Q: What does optB88-vdW give for a (001) slab of Cs$_2$PdH$_2$ (space group Pnnm) (10.8 Å thick) (remark: doubtful: it includes the strain energy of another functional's geometry)?
A: The surface formation energy is 0.3 J/m^2.

Task: estimate the HSE06 result for the (100) surface of La2OSe2 (space group Cmc21) (8.3 Å film).
Answer: electron affinity χ 2.3 eV

Task: estimate the PBEsol result for $\mathrm{Sb_{Pb}}$ (site 3 of 4) in Pb$_4$SnSe$_2$Te$_3$ (space group Fmm2) (1 in every 12 substituted) (remark: doubtful).
Answer: ΔE$_{sub}$ 1.3 eV

Q: What does PBEsol give for $\mathrm{v_{W}}^{×}$ (site 2 of 2) in ordered TaW$_{0.75}$Mo$_{0.25}$ (space group Pmmm) (32-atom simulation cell, with respect to the elemental phases)?
A: The formation energy E$_f$ is 3.4 eV.

Q: What does HSE06 give for Nb substituting for Hf (site 2 of 3) in a sheet of Hf3TiS4Se4 (1 in 9)?
A: The computed gap between the highest occupied and lowest unoccupied levels is 0.570 eV.

Q: What does EAM (force field) give for CoPd$_2$Pt$_2$Ni$_4$ (space group Imm2)?
A: The G$_{Hill}$ is 55.76 GPa, the modulus of elasticity (Hill average) is 152.9 GPa, the maximum zone-centre vibrational frequency of the computational cell is 243.4 cm-1, the CoPt$_4$Ni$_4$–CoPd$_4$Ni$_4$ mixing energy (I4/mmm endmembers as reference) is 20.71 meV atom⁻¹, the polycrystalline Poisson's ratio ν (Hill average) is 0.371 and the aggregate compressional wave velocity V$_P$ is 4.549 km s⁻¹.

Task: estimate the vdW-DF3-opt1 result for $\mathrm{Pt_{Sb}}^{×}$ in LiMgPtSb (space group F$\bar{4}$3m) (32-atom simulation cell, with respect to the elemental phases).
Answer: formation energy E$_f$ -0.4 eV

Task: estimate the PBEsol result for In substituting for Pb in PbCdSn2Se4 (space group P-1) (1 in 4).
Answer: ΔE$_{sub}$ 0.3 eV